When AlTi4Se8 (No. 216) is calculated with r2SCAN, the average Bader volume per Al atom is 6.7 Å³, the average Bader volume per Ti atom is 10.2 Å³ and the average Bader volume per Se atom is 30.2 Å³.
We ran r2SCAN+rVV10 on CsVOCl4 (No. 5) and found that its average Bader volume per Cs atom is 35.1 Å³, its average Bader volume per V atom is 8.2 Å³, its average Bader volume per O atom is 18.4 Å³ and its average Bader volume per Cl atom is 30.2 Å³.
When Ag4BrClF2 (No. 59) is calculated with r2SCAN, the average Bader volume per Ag atom is 20.2 Å³, the average Bader volume per Br atom is 30.0 Å³, the average Bader volume per Cl atom is 26.2 Å³ and the average Bader volume per F atom is 14.0 Å³.
We ran r2SCAN on Ca4IrIn (P-1) and found that its average Bader volume per Ca atom is 17.8 Å³, its average Bader volume per Ir atom is 38.7 Å³ and its average Bader volume per In atom is 68.3 Å³.
When CsInVBr6 (No. 149) is calculated with r2SCAN+U+rVV10, the average Bader volume per Cs atom is 39.4 Å³, the average Bader volume per In atom is 15.2 Å³, the average Bader volume per V atom is 12.2 Å³ and the average Bader volume per Br atom is 37.8 Å³.
We ran r2SCAN+rVV10 on C6H6N2O2 (No. 14) and found that its average Bader volume per C atom is 8.5 Å³, its average Bader volume per H atom is 4.0 Å³, its average Bader volume per O atom is 17.5 Å³ and its average Bader volume per N atom is 14.4 Å³.
We ran r2SCAN on ordered Na0.5Li1.5USe3 (No. 12) and found that its average Bader volume per Na atom is 9.2 Å³, its average Bader volume per Li atom is 4.2 Å³, its average Bader volume per U atom is 20.8 Å³ and its average Bader volume per Se atom is 36.9 Å³.
We ran r2SCAN on Ti3Co2Ir (No. 123) and found that its average Bader volume per Ti atom is 9.6 Å³, its average Bader volume per Co atom is 16.6 Å³ and its average Bader volume per Ir atom is 21.3 Å³.